Simulation summary

* gas-phase dissociative ionization e⁻ + Ti(MeCp)H3 → Ti(MeCp)H2 + H⁺ + 2 e⁻: r²SCAN-D4//ωB97X-D3(BJ) (remark: not checked against measurements) thermochemical threshold at 0 K 16.12 eV